Simulation summary

compound; space group; method; result
Zn2CuY3; Cmmm; r²SCAN; "electron occupation of the 4d subshell per yttrium atom 2.4; centroid of the occupied Y 4d PDOS (E_F = 0) -1.85 eV; electron occupation of the 3d subshell per copper atom 9.7; centroid of the occupied Cu 3d PDOS (E_F = 0) -3.14 eV; electron occupation of the 3d subshell per zinc atom 9.9; centroid of the occupied Zn 3d PDOS (E_F = 0) -7.26 eV"
Al2MoF9; P-3m1; r2SCAN+U; largest on-site spin moment (sphere-integrated) 1.75 μ_B